Calculated properties

Within SCAN, BaAl4 in I4/mmm (at 4 GPa) is found to have a density of states within about 0.2 eV of the Fermi energy of 0.231 states/eV per atom.

Within WC, NiPd in R-3m is found to have a density of states within about 0.2 eV of the Fermi energy of 1.614 states/eV per atom, a mean Fermi speed of 2.549 10⁵ m/s, a spin polarization near EF of -66.85 % and a maximum spin magnetic moment on a single atom of 0.817 μ_B.

Ta2NbCN2 in Pm (-1.5% biaxial strain in the (100) plane) was studied in PBE, where its density of states within about 0.2 eV of the Fermi energy equals 0.225 states/eV per atom, its strain energy Es equals 9.802 meV atom⁻¹ and its average of the two in-plane principal stresses (tension taken as positive) equals -9.085 GPa.

RuIr in P4/mmm was studied in PBE, where its density of states within about 0.2 eV of the Fermi energy equals 0.893 states/eV per atom and its mean Fermi speed equals 7.067 10⁵ m/s.

AgSn in P63/mmc was studied in WC, where its density of states within about 0.2 eV of the Fermi energy equals 0.366 states/eV per atom.

Within r²SCAN, TaNbN2 in P3m1 is found to have a density of states within about 0.2 eV of the Fermi energy of 0.226 states/eV per atom and a mean Fermi speed of 3.355 10⁵ m/s.

Within PBE+D3(BJ), NaCl-type InSe is found to have a density of states within about 0.2 eV of the Fermi energy of 0.493 states/eV per atom, a mean Fermi speed of 8.489 10⁵ m/s, a G_Hill of 14.50 GPa, an E_VRH of 40.08 GPa, an energy per atom referenced to the R3m structure of 24.19 meV atom⁻¹ and a Hill-averaged Poisson ratio of 0.382.

MoNiCuAl in Pmmm was studied in PBEsol, where its density of states within about 0.2 eV of the Fermi energy equals 1.033 states/eV per atom and its mean Fermi speed equals 2.563 10⁵ m/s.

Within PBE, rock-salt HfN in Fm-3m (-1.5% biaxial strain in the (001) plane) is found to have a density of states within about 0.2 eV of the Fermi energy of 0.303 states/eV per atom, a mean Fermi speed of 10.83 10⁵ m/s, a strain energy Es of 11.61 meV atom⁻¹ and an average of the two in-plane principal stresses (tension taken as positive) of -11.35 GPa.

Al4NAsSb2 in R3m (on the lattice of Ga4NAsSb2) was studied in LDA, where its density of states within about 0.2 eV of the Fermi energy equals 0.190 states/eV per atom.

Within PBE, Si2CGe in R3m (+4.5% biaxial strain in the (0001) plane) is found to have a density of states within about 0.2 eV of the Fermi energy of 0.066 states/eV per atom, a strain energy Es of 40.11 meV atom⁻¹ and an average of the two in-plane principal stresses (tension taken as positive) of 8.481 GPa.

Within PBE+D3(BJ), TiSnTe4 in P3m1 (at 1.5 GPa) is found to have a density of states within about 0.2 eV of the Fermi energy of 0.576 states/eV per atom.

Sn2S3Te in P3m1 was studied in optB88-vdW, where its density of states within about 0.2 eV of the Fermi energy equals 0.277 states/eV per atom.

Within TPSS, Ti2CoCu in Pm (on the lattice of Zr2CoCu) is found to have a density of states within about 0.2 eV of the Fermi energy of 1.109 states/eV per atom and a mean Fermi speed of 1.796 10⁵ m/s.

Within PBEsol, Si2GeSn in P-6m2 (-1.2% biaxial strain in the (0001) plane) is found to have a density of states within about 0.2 eV of the Fermi energy of 0.142 states/eV per atom, a strain energy Es of 3.634 meV atom⁻¹ and an average of the two in-plane principal stresses (tension taken as positive) of -1.953 GPa.

Within WC, NaSb in P4/mmm (+2% biaxial strain in the (001) plane, other dimensions held) is found to have a density of states within about 0.2 eV of the Fermi energy of 0.340 states/eV per atom and a mean Fermi speed of 11.27 10⁵ m/s.

Within LDA, Mg3P in Pm-3m is found to have a density of states within about 0.2 eV of the Fermi energy of 0.375 states/eV per atom, a G_Hill of 18.98 GPa, an E_VRH of 51.11 GPa, an elastic stiffness coefficient c11 of 71.40 GPa, an elastic stiffness coefficient c12 of 47.40 GPa and an elastic stiffness coefficient c44 of 25.81 GPa.

Within PW91, ZrCoP in P-62m is found to have a density of states within about 0.2 eV of the Fermi energy of 0.637 states/eV per atom.

Within LDA, HfZr4CN4 in Imm2 is found to have a density of states within about 0.2 eV of the Fermi energy of 0.305 states/eV per atom.

L10 NiFe was studied in PBEsol, where its density of states within about 0.2 eV of the Fermi energy equals 0.633 states/eV per atom, its mean Fermi speed equals 4.637 10⁵ m/s, its spin polarization near EF equals -48.93 % and its maximum spin magnetic moment on a single atom equals 2.684 μ_B. Experiment gives Fe0.5Ni0.5 (alloy, Fm-3m) an ordered moment of 2.6 μB (for Fe, neutron diffraction and magnetometry).

Within r²SCAN, Ge5C3 in Pm (at 3 GPa) is found to have a density of states within about 0.2 eV of the Fermi energy of 0.281 states/eV per atom.

Within PBE, W2N in P-31m (on the lattice of Ta2N) (remark: doubtful) is found to have a density of states within about 0.2 eV of the Fermi energy of 0.564 states/eV per atom.

FeCoPtMn in Pmmm was studied in WC (remark: not the ground state), where its density of states within about 0.2 eV of the Fermi energy equals 1.526 states/eV per atom, its mean Fermi speed equals 2.580 10⁵ m/s, its spin polarization near EF equals 44.23 % and its maximum spin magnetic moment on a single atom equals 2.027 μ_B.

Within PW91, nickeline (NiAs) (+1% biaxial strain in the (10-10) plane) is found to have a density of states within about 0.2 eV of the Fermi energy of 0.553 states/eV per atom and a mean Fermi speed of 5.507 10⁵ m/s.